GGA-PBEsol predicts that ScGaO3 [C2/c] has a direction-averaged hole mass m_h (harmonic mean) of 2.440 m₀.